| Compound | Symmetry | Case | Functional | Remark | Isotropic hf interaction constant a of ⁶⁹Ga [MHz] | Dipolar hyperfine coupling T(⁶⁹Ga) (A∥ = A_iso + 2T) [MHz] |
|---|---|---|---|---|---|---|
| wurtzite GaN | P63mc | Fe on Ga's site next to a vacancy of N, charge +1, spin 5/2, about Cs symmetry, nucleus: Ga with 4 N at 1.94 to 1.97 Å, 3.18 Å from the atom with the most spin, mean of 2 alike | r²SCAN on HSE06 geometries | the isotropic part lacks core polarization; in a test radical the isotropic part was over 25% off the all-electron value | 8.90 | 1.18 |